Calculated properties

formula & space group & case & method & remark & result & measured \\
\hline
TiMoIrO9 & P4mm & - & GGA-PBEsol & - & E$_{form}$ -1.42 eV atom⁻¹ & - \\
AuZn5 & P4/mmm & - & HSE06 & doubtful: it includes the strain energy of another functional's geometry & relative energy vs. the Cmmm polymorph 44.03 meV per atom & - \\
CdCu$_{4}$Zr & F-43m, No. 216 & - & GGA-PBEsol & - & mean density of states in a window of roughly ±0.2 eV centred on E$_{F}$ 0.221 states/eV per atom; Hill shear modulus 70.19 GPa; Young's modulus E in the Hill approximation 181.7 GPa; c$_{11}$ 221.6 GPa; c$_{12}$ 110.1 GPa; c$_{44}$ 81.88 GPa & - \\
Co$_{2}$NiSi$_{5}$Ti & P3m1, No. 156 & - & GFN1-xTB (tight binding) & - & lowest zone-center optical phonon frequency (negative if imaginary) 57.27 cm⁻¹ & - \\
IrNbSi & Imma, No. 74 & - & MACE-MPA-0 (machine-learned potential) & - & incompressibility 241 GPa & - \\
Ga$_{8}$W & I4/mmm, No. 139 & - & GGA-PBEsol & without LO-TO splitting & highest-frequency Γ mode without LO–TO splitting 177 cm⁻¹ & - \\
FePd$_{2}$Ti & I4/mmm, No. 139 & - & r²SCAN & doubtful & lattice parameter a 3.867 Å; cell length c 7.675 Å; calculated density 9.160 g/cc; mean NN distance 2.724 Å & - \\
Sr2ZrNi3Sb4 & P-4m2 & - & r²SCAN & - & mean density of states in a window of roughly ±0.2 eV centred on E$_{F}$ 0.453 states/eV per atom; Hill shear modulus 14.39 GPa; Young's modulus E in the Hill approximation 40.70 GPa; c$_{11}$ 120.5 GPa; c$_{12}$ 55.35 GPa; c$_{13}$ 57.41 GPa & - \\
Ca$_{5}$SrTe$_{6}$ & C2/m, No. 12 & - & MS1 & doubtful: it includes the strain energy of another functional's geometry & E$_{form}$ -1.76 eV atom⁻¹ & - \\
CoIn$_{6}$La & P4/mmm, No. 123 & - & r²SCAN & - & mean density of states in a window of roughly ±0.2 eV centred on E$_{F}$ 0.413 states/eV per atom; Hill shear modulus 31.77 GPa; Young's modulus E in the Hill approximation 82.25 GPa; c$_{11}$ 106.1 GPa; c$_{12}$ 48.94 GPa; c$_{13}$ 48.41 GPa & - \\
O$_{8}$Pb$_{3}$Sb$_{2}$ & C2/m, No. 12 & -1.5% biaxial strain in the (001) plane & HLE17 & - & computed min. direct gap 2.556 eV & - \\
Ni3HgAl2 & P4/mmm & - & HSE12 & - & mean density of states in a window of roughly ±0.2 eV centred on E$_{F}$ 0.257 states/eV per atom & - \\
Cu$_{4}$Sb$_{4}$Sr & I4/m, No. 87 & on the lattice of SrAu4Sb4 & r²SCAN & - & computed E$_{g}$ 0.00 eV & - \\
wolframite-type scandium tantalate & P2/c, No. 13 & +1.2% uniaxial strain along [010] & r²SCAN & - & strain energy 0.782 meV per atom; uniaxial tensile stress (negative in compression) 2.017 GPa & - \\
CIN & P4/nmm, No. 129 & - & PET-MAD-S 1.6+D3(BJ) (machine-learned potential) & - & E$_{form}$ 0.43 eV atom⁻¹ & CIN (R3m): formation enthalpy 166.2 kJ/mol (298 K) \\
BaCd$_{2}$Pd & Cmcm, No. 63 & on the lattice of BaMg2Pd & r²SCAN & doubtful: the k-mesh, or the interpolation on it, may be too coarse & mean density of states in a window of roughly ±0.2 eV centred on E$_{F}$ 0.480 states/eV per atom & - \\